{"compound": "Mo2Si3C5", "space_group": "R3m", "system": "uniaxial strain ε = -1% along [0001]", "method": "DFT-PBEsol", "near-Fermi-level density of states (DOS, window half-width ≈ 0.2 eV) [states/eV per atom]": 0.338, "total energy per atom referenced to zero strain [meV atom⁻¹]": 1.456, "σ (uniaxial, tension positive) [GPa]": -4.197}
{"compound": "MoTi2", "space_group": "I4/mmm", "method": "OFR2", "near-Fermi-level density of states (DOS, window half-width ≈ 0.2 eV) [states/eV per atom]": 1.614, "mean carrier speed at the Fermi energy [10⁵ m/s]": 2.642}
{"compound": "Sr3BaO4", "space_group": "Pm-3m", "method": "DFT-HSE06", "remark": "doubtful: it includes the strain energy of another functional's geometry", "excess enthalpy over a mechanical mixture of Fm-3m BaO and Fm-3m SrO [meV atom⁻¹]": 37.83}
{"compound": "Zn3STe2", "space_group": "P-3m1", "method": "DFT-PBEsol", "K0 [GPa]": 73}
{"compound": "MoTi2Si", "space_group": "Ama2", "method": "DFT-PBEsol", "softest optical mode frequency at q = 0 (negative if unstable) [cm^-1]": 129.1}
{"compound": "CdZnBa", "space_group": "C2/m", "method": "DFT-PBEsol", "volumetric mass density [g/cm³]": 6.407, "unit-cell parameter a [angstrom]": 11.20, "lattice parameter b [angstrom]": 5.008, "c lattice constant [angstrom]": 8.074, "conventional unit-cell parameter β [°]": 133.9, "Cd-site bond length averaged over the 4 nearest neighbours [angstrom]": 2.938}
{"compound": "barium hafnium sulfide", "space_group": "Cmmm", "method": "TASK", "hole conductivity effective mass (directional harmonic mean) [m₀]": 0.709}
{"compound": "Al2AsSb", "space_group": "P3m1", "system": "pressurized to 1.5 GPa", "method": "DFT-HSE06", "theoretical bandgap energy [eV]": 1.04}